DFT results

compound; symmetry; method; real dielectric function ε_1(633 nm); absorptive part ε_2 of the complex permittivity for 633 nm light
VMo4Cr; #123; r²SCAN; 0.50; 34
Cr2C; P-3m1; r²SCAN; 5.5; 32
MgHfZn4; #191; r²SCAN; 7.2; 22
ZrAg3; Pmmn; r²SCAN; -1.5; 19
SrRhBN; #129; r²SCAN; 2.5; 8.5
La3Pt8Ge3; #12; r²SCAN; -0.21; 18
Y8Si3Te3Se; #166; r2SCAN+rVV10; 4.3; 12
LaCu9Ag2; R-3m; r²SCAN; -9.4; 14
TaNbMo3; #12; r²SCAN; -3.8; 27
Th(BH4)3; #226; r²SCAN; 0.07; 0.13
MgTiIn2; P4/mmm; r²SCAN; 8.3; 31
SrAs2; #62; r2SCAN+rVV10; 11; 6.2